Computed values

*NHN → *NH + *N over Mo(111) by harmonic transition-state theory on RPBE//rev-vdW-DF2 => log10 of the forward rate constant in s⁻¹ at 200 °C 12.3, log10 of the forward rate constant in s⁻¹ at 300 °C 12.4, log10 of the forward rate constant in s⁻¹ at 400 °C 12.5, 300 °C reverse rate constant per site at unit coverages, log10(k/s⁻¹) -4.2
amorphous SiO$_2$ surface with an OH density of 4.1 nm⁻², reaction O-H* + Ge2H6 → O-GeH2(GeH3)* + H2, 10 Pa gas pressure, 1.45 nm² cell by transition-state theory on optB88-vdW//r²SCAN+rVV10 (remark: r2SCAN+rVV10 missed its lab check on sticking probabilities; one patch of a glass that a learned potential made; the slab has a lower form) => log10 of net reaction events per site per second at 150 °C, disregarding competing reactions -11.5, log10 of net reaction events per site per second at 250 °C, disregarding competing reactions -9.3, log10 of net reaction events per site per second at 350 °C, disregarding competing reactions -7.8, log10 of net reaction events per site per second at 450 °C, disregarding competing reactions -6.7
chlorine incorporated in place of oxygen in an amorphous oxide of In, Ga and Zn in the atomic ratio 2:1:1, original O coordination: 1 Ga at 1.87 Å, 2 Zn at 2.00 and 2.09 Å, 1 In at 2.06 Å, electron chemical potential at the CBM, referred to half a molecule each of Cl$_2$ and O$_2$ by r2SCAN (remark: a learned potential made the glass; not checked against measurements; one site in one model; may include the glass's own relaxation; in a larger cell the conduction band may take its electrons) => formation energy in charge state -1 3.83 eV
a-In–Ga–Zn–O with cation ratio In:Ga:Zn = 5:1:3, Zn atom (with a share of the trapped electrons; neighbours O at 1.93, 2.13 and 2.35 Å; nearest metal In at 2.79 Å; 1.62 Å from the defect) at an O vacancy (charge 0; the missing O was bonded to 3 In and 1 Zn; nearest metals Zn at 1.6 Å, In at 2.0 Å, In at 2.2 Å, In at 2.4 Å and In at 3.6 Å) by LAK ΔSCF on r²SCAN geometries (remark: not checked against measurements; a learned potential made the glass; it may ionize in a larger cell) => Zn 2p chemical shift in binding energy, referenced to the average of all Zn sites in the defect-free film 0.14 eV
amorphous InGaZnO4 of low density (5.53 g/cm³), O atom (neighbours Ga at 1.87 Å (which has 4 O), Zn at 2.01 Å (4 O), In at 2.14 Å (5 O), In at 2.43 Å (5 O)), defect-free, quenched sample 4, 1 eV broadening, energy scale calibrated to ZnO's measured peak by r²SCAN with half a core hole (remark: not checked against measurements; a learned potential made the glass) => X-ray absorption cross-section σ at O K-edge peak 1 of 2 1.17 Mb, O K-edge absorption cross section at the 2nd of 2 peaks 1.02 Mb
Cl/Si(001)-(2×1) with one subsurface P atom under the active site, reaction SiH4(g) + Cl* → H* + SiH3Cl(g) (exchange with a surface group; the two bonds swap partners) at a surface Si atom, lateral cell area of 2.36 nm² by r²SCAN+rVV10 (remark: not checked against measurements) => activation energy from the adsorbed state 1.54 eV, transition-state energy relative to the separated reactants 1.41 eV, E$_a$,rev (from adsorbed products) 1.21 eV
first transition state for cleavage of the Ti–O bond in the TiO$_2$ cluster model Ti(OH)$_2$F-OTi(OH)$_3$ by HF$_2$⁻ in aqueous solution, 3 further explicit waters, etchant at 1 mol/L, a path on which the metal first binds the new group; at this point: Ti-F forms and H transfer by ωB97M-V/SMD//B3LYP-D4 => WBI of the Ti–O bond to the leaving group 0.96, intrinsic atomic orbital partial charge on the central titanium atom 1.56 e, leaving O atom charge (IAO) -0.76 e, Wiberg bond index (WBI) for the incipient Ti–F bond 0.05
gaseous InH3(PMe3)⁻, doublet, in loosely held pieces, anion of: trihydrido(trimethylphosphine)indium by ωB97X-D3(BJ) (remark: the ion is at best metastable) => zero-point vibrational energy (ZPVE) 3.527 eV
H_ad on free-standing ML 2H-MoSe$_2$ by HSE06 (remark: the same atoms are lower as another defect; not checked against measurements) => binding energy of the free neutral atom to the sheet (positive if bound) 0.52 eV
C on O's site with added F near the interface of amorphous SiO$_2$ on amorphous InGaZnO$_4$ (model 2), in the amorphous InGaZnO$_4$, 4.0 Å away from interface 1 by HSE06 (remark: one site in one model; includes a wider rearrangement of the stack; an unsure charge correction; not checked against measurements) => E$_{bind}$ of F (isolated-atom reference, positive = stable against loss of the atom), same charge +3 with and without the atom 6.94 eV, binding energy of F relative to a free F atom (positive if bound), Fermi level at the VBM of amorphous InGaZnO$_4$ 2.41 eV, energy released on binding a free F atom, with the Fermi level at mid-gap of amorphous InGaZnO$_4$ 3.72 eV, detachment energy of fluorine as a free atom when the Fermi level lies at the conduction band edge of amorphous InGaZnO$_4$ 5.35 eV
surface-bound CO$_2$ on aluminum-terminated Al$_3$Ta(110) by optB88-vdW//rev-vdW-DF2 (remark: the same calculation in rev-vdW-DF2 missed its lab check on binding energies) => harmonic free energy of adsorption at 10 Pa and 200 °C 0.15 eV, harmonic free energy of adsorption at 10 Pa and 300 °C 0.40 eV, harmonic free energy of adsorption at 10 Pa and 400 °C 0.65 eV
gas-phase reaction Mg(OEt)2 → Mg(OH)(OEt) + C2H4 by r²SCAN-D4//PBE0-D3(BJ) (remark: not checked against measurements) => single-step enthalpy barrier at 298 K 245.9 kJ/mol
the gas-phase dissociative ionization e⁻ + WCl5(SMe2) → WCl5⁺ + Me2S + 2 e⁻ by PBE0-D3(BJ)//ωB97X-D3(BJ) (remark: not checked against measurements) => 0 K thermochemical threshold energy 9.58 eV
hydroxylated α-Al2O3(0001), with 15.3 bridging OH per nm², C atom (in C8H11O2Si; bonded to 3 H and O; one of 2 alike) of the adsorbed product of the step O-H* + SiPh(OMe)3 → O-SiPh(OMe)2* + MeOH, coverage 0.73 per nm² by r²SCAN ΔSCF on r²SCAN+rVV10 geometries (remark: not checked against measurements; the product may have lower forms) => core-level C 1s binding-energy shift (relative to C bonded to 3 H and O in gaseous SiPh(OMe)3) -0.97 eV, initial-state part of the C 1s shift (relative to C bonded to 3 H and O in gaseous SiPh(OMe)3) -0.11 eV, final-state (screening) part of the C 1s shift (relative to C bonded to 3 H and O in gaseous SiPh(OMe)3) -0.86 eV
clean copper (111) surface, ordered monolayer of the alcohol C12H26O (R-OH → RO* + ½ H2, R = dodecyl), molecules packed at 4.55 per nm², 1 to a cell by BEEF-vdW on rev-vdW-DF2 geometries (remark: not checked against measurements) => energy change per molecule on reaction of the gas with the uncoated surface (negative if energy is released) -0.71 eV, work function of the surface without the monolayer 4.98 eV
TiBr$_3$⁻ + Cl dissociation channel of electron attachment to an isolated TiClBr$_3$ molecule by PBE0-D3(BJ)//ωB97X-D3(BJ) (remark: not checked against measurements) => 0 K thermochemical threshold energy 1.55 eV
gaseous IrOCl2, name: dichlorooxoiridium by r²SCAN-D4//ωB97X-D3(BJ) (remark: not checked against measurements; includes a large, rough spin-orbit shift) => vertical electron affinity 2.29 eV
dissociative ionization of gas-phase SiH$_2$I$_2$ by electron impact to give SiHI$_2$⁺ + H + 2e⁻ by r²SCAN-D4//ωB97X-D3(BJ) (remark: not checked against measurements) => 0 K thermochemical threshold energy 10.94 eV
gas-phase dissociation ZnHMe → ZnH + CH3 by r²SCAN-D4//ωB97X-D3(BJ) (remark: not checked against measurements) => BDE at 0 K 2.91 eV
pair of neutral Al and Te atoms in vacuum, lowest potential curve found, separated-atom asymptote set to zero by scalar-relativistic MP2 (remark: not checked against measurements) => interatomic potential energy U(r) at r = 0.2 Å 11794.1 eV, interatomic potential energy U(r) at r = 0.25 Å 7279.4 eV, interatomic potential energy U(r) at r = 0.3 Å 4853.4 eV, interatomic potential energy U(r) at r = 0.35 Å 3377.0 eV, interatomic potential energy U(r) at r = 0.4 Å 2384.9 eV, interatomic potential energy U(r) at r = 0.45 Å 1724.8 eV
H-passivated Si(110) with a single H bonded to every outermost Si atom, (dimethylamino)trimethylsilane adsorbed, 10 Pa gas pressure, 1.25 nm² cell by transition-state theory on ωB97M-V//r²SCAN+rVV10 (remark: not checked against measurements) => log10 θ$_{eq}$ of the intact molecule at 250 °C, neglecting reactions -8.4
beta-Si$_3$N$_4$ (space group No. 176), C on the N site neighboring P on the Si site, charge -1, spin 1/2, on the N site with 3 Si at a mean 1.74 Å, about Cs symmetry, nucleus: Si with 4 N at 1.74 to 1.77 Å, 3.02 Å from the atom with the most spin by HSE06 (remark: this charge is never the stable one; the isotropic part lacks core polarization) => isotropic hyperfine constant a(²⁹Si) -29.9 MHz, axial spin-dipolar term b of the ²⁹Si A-tensor (A∥ = a$_{iso}$ + 2b) -1.31 MHz
O vacancy in amorphous In–Ga–O with a cation ratio In:Ga of 1:1, average over sites, Fermi energy at the conduction band bottom, with respect to ½O$_2$ by r2SCAN (remark: a learned potential made the glass; not checked against measurements) => formation energy in charge state +2 2.88 eV
amorphous In-Ga-O with In:Ga = 3:1, metal with a share of the trapped electrons at an O vacancy (charge 0) by LAK ΔSCF on r²SCAN geometries (remark: not checked against measurements; a learned potential made the glass; some sites may ionize in a larger cell; some sites aren't minima in HSE06; some sites include a lasting rearrangement of the glass) => In 3d BE shift vs. the defect-free film's In mean (average of 16 In sites) -0.38 eV, minimum In 3d core-level binding-energy shift over 16 In sites (relative to the In mean in the defect-free film) -0.57 eV, In 3d core-level shift (CLS) from the mean In 3d BE of the defect-free film, maximum across the 16 sites that are In -0.07 eV, 1σ scatter in ΔE$_B$(In 3d) over 16 sites where the atom is In 0.13 eV, average In 3d binding energy shift of the 3 In atoms coordinated by 3 O, with respect to the In average in the defect-free film -0.48 eV, average In 3d binding energy shift of the 8 In atoms coordinated by 4 O, with respect to the In average in the defect-free film -0.39 eV
splitting of chemisorbed CH$_3$CHCH$_2$ into adsorbed CH$_3$CHCH and a hydrogen adatom on Si-terminated CoSi$_2$(111) by r²SCAN+rVV10//rev-vdW-DF2 (remark: not checked against measurements) => energy of reaction with all species adsorbed separately -0.42 eV
entrance-channel complex of the gas-phase BBr$_3$ + CH$_3$OH → BBr$_2$OCH$_3$ + HBr protolysis, calculated as a singlet by ωB97X-D3(BJ) => boron–bromine distance for the bond that the reaction cleaves 1.98 Å, boron-bromine bond order from Mayer analysis for the bond that the reaction breaks 1.18, hydrogen–oxygen distance for the bond that the reaction cleaves 0.97 Å, hydrogen-oxygen bond order from Mayer analysis for the bond that the reaction breaks 0.90, r(B–O) for the bond made in the reaction 1.60 Å, MBO(B–O) for the bond formed during the reaction 0.74
rutile-phase TiO$_2$ containing 2 Ga in place of Ti and 1 vacant O site per 8 formula units, lowest-energy site configuration examined, film of (110) orientation biaxially strained to +2%, P1 space group, axes as in ideal rutile with b ≥ a by PBEsol (remark: the same calculation in PBEsol on the r2SCAN+rVV10 structure missed its lab check; for one orientation of the dopants) => electronic contribution to the permittivity along a 5.65, ε^∞_bb 5.88, cc component of the high-frequency dielectric tensor ε$_∞$ 6.82
Al–Y co-doped polar o-phase ZrO$_2$ (Pca2_1) with Al on 6.25% and Y on 6.25% of cation sites, compensated by vacancies on 3.12% of O sites, relaxed lattice parameters and positions (zero stress), one Zr$_{28}$Al$_2$Y$_2$O$_{62}$ SQS, no configurational averaging by PBEsol (remark: not checked against measurements; a more distorted form of the stress-free polar phase is lower) => theoretical E$_g$ (counting any defect levels) 3.39 eV
clean GaN(000$\bar{1}$) with a 2×2 Ga-adatom reconstruction, reaction AlCl3(g) → AlCl2* + Cl* (dissociative adsorption; AlCl2 goes to the N rest atom and Cl to the Ga adatom) at an adatom and the nearest rest atom (bare Ga and bare N), lateral cell area of 1.05 nm² by HSE06-D3(BJ)//r²SCAN+rVV10 (remark: r2SCAN+rVV10 missed its lab check on barriers) => activation energy from the adsorbed state 0.60 eV, transition-state energy relative to the separated reactants -4.33 eV, reverse activation energy 1.21 eV
CoSi (space group No. 198), boron displaced off-center from the cobalt lattice site by LAK + defect scattering theory (remark: not checked against measurements; only the initial slope, as a whole at.% may add far less; may not be converged with the cell's size) => residual resistivity per atomic percent in the dilute limit 2590 μΩ cm per at.%
Au (space group No. 225), ISF lying in the (111) plane, ε$_{xx}$ = ε$_{yy}$ = +2%, with x and y in the plane by r2SCAN (remark: not checked against measurements) => fault energy per unit area 66.8 mJ/m²
Zr$_2$Al$_2$O$_7$ glass, reaction Al-O + HF → Al-F + H-O of one molecule with one Al-O bond, 3-bond average, typical sites by PBE0-D3(BJ) on r²SCAN+rVV10 geometries (remark: the same calculation in r2SCAN+rVV10 missed its lab check on reaction energies; a learned potential made the glass; the search is unsure in glasses with a metal; many such bonds gave no path; at some sites the attacked bond doesn't fully break; at some sites it includes a lasting rearrangement of the glass) => energy change on reaction, starting from the free gas and the gas-free glass (negative when favoured) -0.36 eV